crystal; symmetry; method; remark; electron band mass [m_e]
Rb4AuHCl2; P2/m; LDA (VWN); -; 0.44
Cl6 Sn1 Zn1; R-3, no. 148; r2SCAN; -; 0.55
S5 Sn1 Te1 Zr2; P1, no. 1; r2SCAN+D3(BJ); -; 0.55
lutetium oxysulfide; P63/mmc, no. 194; PBEsol; doubtful; 0.48
Cl2 Hg1 S2 Sb2; C2/m, no. 12; rSCAN; -; 0.27
As1 Cu1 Na1 O4; I-4, no. 82; HSE06; doubtful; 7.72
S1 Se3 Tl2 Y2; P3m1, no. 156; r2SCAN; -; 0.45
ordered Sn0.5Ge0.125Si0.375; Cm, no. 8; SG4; doubtful: the gap is so narrow that the bands may be inverted; 0.03
Cs1 F6 Fe1; R-3m, no. 166; r2SCAN; doubtful; 6.63
Ba1 Ca1 O6 Ra1 S1; F-43m, no. 216; r2SCAN; -; 0.49
BaBiSbO6; P312; PBEsol; -; 0.48
Cd1 Cu2 I4; P-42m, no. 111; GFN1-xTB (tight binding); -; 0.21